Computed values

formula; space group; system; theory; remark; result
TaRb3Se2Po2(110) surface; Fmm2; t_film = 21.2 Å; TPSS; doubtful: it includes the strain energy of another functional's geometry; surface energy σ 0.12 J/m²
CaPS3; R-3; 2D sheet, 1 layer thick; rVV10; -; electron affinity (EA) 4.14 eV
AlWO4; Cmmm; Sn_W, site fraction 1/4; r2SCAN-L; -; electronic density of states near the Fermi level (within about 0.4 eV) 0.010 states/eV per atom
In6P2As3Sb; P1; S substituting for P (site 1 of 2), 1 in 4; DFT (r2SCAN); doubtful; substitution energy E_sub -0.10 eV
CdGePAs(010) surface; Cc; t_film = 4.1 Å; DFT (r2SCAN); -; electron affinity (EA) 4.38 eV
LuAlO3; Imma; neutral Lu vacancy, 40-atom cell, from the pure elements; hybrid DFT (HSE06); doubtful: it includes the strain energy of another functional's geometry; energy of formation 14.03 eV
Ga2SiTe; I-42d; Ge_Si, site fraction 1/8; DFT (r2SCAN); -; "lattice constant a 5.921 Å; length of lattice vector c 11.82 Å; mean dopant–neighbour distance over the 4 closest atoms 2.431 Å; relative change in mean atomic volume 0.339 %"
AuMgP; P3m1; -; rev-vdW-DF2; -; electronic density of states near the Fermi level (within about 0.4 eV) 0.198 states/eV per atom
AlNiP(110) surface; F-43m; t_film = 11.5 Å; hybrid DFT (HSE06); -; work function φ 4.28 eV
KRbBrI; P4/mmm; -; DFT-PBEsol; -; cell volume per atom 42.1 Å³/atom
Au2YMg(10-10) surface; P6_3/mmc; t_film = 4.0 Å; DFT-PBEsol; doubtful; work function φ 3.60 eV
alpha-MgLiN(110) surface; F-43m; t_film = 7.0 Å; WC; -; VBM depth below vacuum 3.52 eV
WTe2; Pmn21; sheet, 2 layers; r2SCAN+rVV10; -; "average distance from each atom to its closest neighbor 2.743 Å; thickness d from the bottommost to the topmost atom 11.34 Å; average interlayer spacing 7.192 Å"
InHgPSe; R3m; -; DFT (LDA); -; calculated energy separation between the highest filled and lowest empty states 0.000 eV
WSTe; Imm2; 2D sheet, 2 monolayers; HSE06+D3(BJ); -; calculated band gap 1.51 eV
HgZnPd12Fe2; I4/mmm; -; DFT (LDA); -; "electronic density of states near the Fermi level (within about 0.4 eV) 0.910 states/eV per atom; spin polarization near EF -16.68 %; maximum local spin moment 3.182 μ_B"
Ag2Ba2Se3; P-1; Pb_Ag (site 2 of 2), site fraction 1/8; r2SCAN+rVV10; doubtful: it includes the strain energy of another functional's geometry; substitution energy E_sub 1.09 eV
AlIn3As2Sb2; C2; Zn_Al, site fraction 1/5; DFT-PBEsol; -; substitution energy E_sub 0.65 eV
Sr3Au2Sn; P4/mmm; (101) surface, 14.4 Å film; DFT-PBEsol; doubtful; electronic density of states near the Fermi level (within about 0.2 eV) 0.594 states/eV per atom
AlGa4In3Sb8; Cm; v_Ga⁰ (site 4 of 4), 48-atom supercell, elemental reference states; DFT-PBEsol; -; energy of formation 2.15 eV
SnAg4Sb(110) surface; P4/mmm; t_film = 10.5 Å; DFT-PBEsol; -; surface energy σ 0.47 J/m²
ZnAuPdSc(110) surface; F-43m; t_film = 11.3 Å; r2SCAN+D3(BJ); -; work function φ 4.01 eV
Al6Ge5; R-3c; Co_Al, site fraction 1/24; hybrid DFT (HSE06); -; calculated energy separation between the highest filled and lowest empty states 0.000 eV
Ag5Y4Mg; P4/mmm; -; DFT (r2SCAN); -; electronic density of states near the Fermi level (within about 0.4 eV) 0.651 states/eV per atom